Calculated properties

* ZrAl3-type InPd3 in I4/mmm, -1% biaxial strain in the (110) plane: PBEsol density of states N(E) averaged over approximately E_F ± 0.2 eV 0.496 states/eV per atom, elastic strain energy 2.270 meV per atom, average in-plane stress (tensile positive) -2.311 GPa
* MnTe2 in R-3m, -2.4% biaxial strain in the (0001) plane, other dimensions held: r2SCAN+rVV10 magnetic moment 1.05 μB/atom
* tetragonal Sn4Nb in I-42m: PET-OMat-S (machine-learned potential) C44 36.02 GPa, max. Γ phonon freq. (computed cell) 226.9 cm-1, ν_H 0.317, longitudinal wave velocity of the polycrystalline aggregate 3.727 km s⁻¹, isotropic aggregate V_S 1.930 km s⁻¹, Debye temperature from elastic wave velocities 217.1 K
* monoclinic Al3Cu6Eu2Ba in C2/m, +3.6% biaxial strain in the (010) plane, other dimensions held: HSE12s density of states N(E) averaged over approximately E_F ± 0.4 eV 0.430 states/eV per atom, spin polarization around the Fermi energy -5.93 %, max. atomic spin moment m_s 7.017 μB